the reaction AlH3(N(CH3)3)* → AlH2(N(CH3)3)* + H* on Al-terminated NiAl(100)
functional: optB88-vdW//rev-vdW-DF2
remark: the same calculation in rev-vdW-DF2 missed its lab check
forward activation barrier from the adsorbed reactant: 0.53 eV
energy of the activated complex relative to the reactant in the gas phase: -2.23 eV

rhombohedral perovskite lanthanum aluminate, Ca(La)–Mg(Al) center, q = 0
functional: r²SCAN
Bader charge on a single O atom at 1.6 Å from the defect centre: -1.52 e
Bader charge on a single O atom at 1.7 Å from the defect centre: -0.87 e
Bader charge on a single O atom at 1.9 Å from the defect centre: -1.52 e
Bader charge on a single O atom at 2.4 Å from the defect centre: -0.83 e
Bader charge on a single O atom at 2.9 Å from the defect centre: -1.57 e
Bader charge on a single O atom at 3.0 Å from the defect centre: -1.57 e

bare W(110), band of the antisymmetric W-C stretch of C bonded to O and three W (mixed with the symmetric W-O stretch of O bonded to C and two W; the higher in wavenumber of 2 such; one mode per cell) at the reacting site after the step Mo(CO)6 → Mo(CO)5* + CO*, 1.1 nm² cell
functional: GGA-PBEsol
remark: such values missed their lab check in r2SCAN+rVV10; the product may have lower forms
band position (harmonic approximation): 415 cm⁻¹

theta-Al2O3 (C2/m), Hf on Al's site next to a vacancy of O, in its lowest form at each charge
functional: DD-r²SCAN
remark: not checked against measurements
relaxation volume ΔV_rel of the +1 charge state, Fermi energy at the valence band edge: 7.4 Å3
charge-state +1 relaxation volume, Fermi level pinned to the conduction band edge: 14.6 Å3
rate of change of the formation energy with equibiaxial tensile strain in (001), charge +1, Fermi level at the top of the valence band: -149 meV/%
strain derivative of the defect formation energy under uniaxial tension along [100], charge state +1, Fermi level at the VBM: -38 meV/%